Simulation summary

According to rev-vdW-DF2//r2SCAN+rVV10, the reaction O-SiHCl2* + NH3 → O-SiCl2(NH2)* + H2 (co-reactant's ligand exchange; following O-H* + SiHCl3 → O-SiHCl2* + HCl; the grafted Si is bonded to one O of the surface) on α-cristobalite SiO2(101) slab with 4.9 single Si–OH groups per square nanometer of surface (1.63 nm² cell) (remark: r2SCAN+rVV10 missed its lab check on barriers) has an activation barrier (from the adsorbed state) of 1.36 eV, a transition-state energy (relative to the separated reactants) of 0.69 eV and a reverse barrier (from the adsorbed products) of 1.50 eV.
According to rev-vdW-DF2//r2SCAN+rVV10, the reaction PH3(g) + CH3* → PH2* + CH4(g) (exchange with a surface group; the molecule's H atom bonds to the surface group's C atom, and the rest of the molecule stays on the surface) at a surface Ga atom at the trench's edge on otherwise clean GaAs(001)-β2(2×4) surface (a neighbouring As bears H, 2.55 nm² cell) (remark: not checked against measurements) has an activation barrier (from the adsorbed state) of 1.28 eV, a transition-state energy (relative to the separated reactants) of 0.65 eV and a reverse barrier (from the adsorbed products) of 1.07 eV.
According to RPBE//r2SCAN+rVV10, the etch step (*Ge)2Ge(OH)2 + H2O(g) → (*Ge)Ge(OH)3 + *GeH (H2O breaking the Ge-Ge back bond; once the site has reacted with 1 H2O) on Ge(111):H (1 H per top Ge) (1.25 nm² cell) (remark: r2SCAN+rVV10 missed its lab check on barriers) has an activation barrier (from the adsorbed state) of 1.72 eV, a transition-state energy (relative to the separated reactants) of 1.48 eV and a reverse barrier of 0.85 eV.
At the rev-vdW-DF2//r2SCAN+rVV10 level, the reaction Si-H* + AlMeCl2 → Si-AlCl2* + CH4 (ligand exchange on a hydrogen-ended surface) on 2×1-reconstructed Si(100) surface with each dimer atom capped by a single hydrogen atom (1.18 nm² cell) (remark: not checked against measurements) shows an activation barrier (from the adsorbed state) of 1.29 eV, a transition-state energy (relative to the separated reactants) of 0.63 eV, a reverse barrier (from the adsorbed products) of 1.43 eV and an overall barrier (largest rise from any state to a later one, desorption included) of 1.29 eV.